According to RPBE on rescaled r2SCAN geometries, He migration by the interstitial mechanism in TiSi2 (Cmcm) (remark: not checked against measurements; the barrier within one plane is at rougher settings; reaching this path from the most stable site may cost more) has a diffusion barrier in the (010) plane without zero-point correction of 1.07 eV and an Em in the (010) plane (incl. r2SCAN ZPE) of 1.03 eV. At the r2SCAN level, P_i migration in Si2 Zr1 (Cmcm) (in its equilibrium configuration P kicks out a host Si atom and occupies its site) (remark: not checked against measurements; a lower path may have been missed) shows a diffusion barrier in the (010) plane without zero-point correction of 1.13 eV and an energy barrier to diffusion parallel to the (010) plane including zero-point vibrational energy of 1.12 eV.